Simulation summary

| crystal | symmetry | system | functional | result |
|---|---|---|---|---|
| In5GaAs6 | Cm, monoclinic | biaxially strained by +3.6% in the (001) plane | MACE-MPA-0 (machine-learned potential) | volume 30.2 A^3/atom |
| Mg3Sc | Pm-3m, cubic | - | DFT-PBEsol | volume 22.5 A^3/atom |
| Sc4InN5 | Immm, orthorhombic | - | PET-OMat-S (machine-learned potential) | lowest zone-center optical phonon frequency (negative if imaginary) 116.2 cm⁻¹ |
| CsRbCd2F6 | Fm-3m, cubic | uniaxial strain ∥ [111]: -2% | PW91 | effective mass of electrons 0.41 m_e |